First-principles data

Compound & Symmetry & Case & Theory & Isomer shift at Ir nuclei with respect to a metallic Ir absorber [mm/s] \\
\hline
tetragonal Ba$_2$IrAuGe & P4/nmm & recoil-free γ-ray resonance absorption by iridium-193 & r2SCAN meta-GGA & -0.52 \\
tetragonal La$_2$IrGa$_{12}$ & P4/nbm & recoil-free γ-ray resonance absorption by iridium-193 & r2SCAN meta-GGA & -0.01 \\
orthorhombic MgIrPdZn & Pmmm & recoil-free γ-ray resonance absorption by iridium-193 & r2SCAN meta-GGA & -0.86 \\
Zr4IrAl & I422 & 193Ir Mössbauer spectrum & r2SCAN meta-GGA & 2.19 \\
tetragonal Sc$_3$Ir$_2$Pt & P4/mmm & recoil-free γ-ray resonance absorption by iridium-193 & r2SCAN meta-GGA & 1.23 \\
orthorhombic Y$_5$IrGe$_2$ & Pnma & recoil-free γ-ray resonance absorption by iridium-193 & r2SCAN meta-GGA & 2.99 \\
hexagonal Zr$_3$Ir$_2$PtZn$_3$ & P-62m & recoil-free γ-ray resonance absorption by iridium-193 & r2SCAN meta-GGA & 1.92 \\
orthorhombic Y$_2$Ir$_2$Ga & Immm & recoil-free γ-ray resonance absorption by iridium-193 & r2SCAN meta-GGA & 1.19 \\
monoclinic Ir$_2$Zn$_3$Ga & C2/c & recoil-free γ-ray resonance absorption by iridium-193 & r2SCAN meta-GGA & -0.08 \\
orthorhombic La$_2$IrPdGe$_4$ & Amm2 & recoil-free γ-ray resonance absorption by iridium-193 & r2SCAN meta-GGA & 0.27 \\
orthorhombic ZrIrIn$_2$ & Cmcm & recoil-free γ-ray resonance absorption by iridium-193 & r2SCAN meta-GGA & 0.68 \\
monoclinic La$_3$Ir$_2$O & C2/c & recoil-free γ-ray resonance absorption by iridium-193 & r2SCAN meta-GGA & 2.62 \\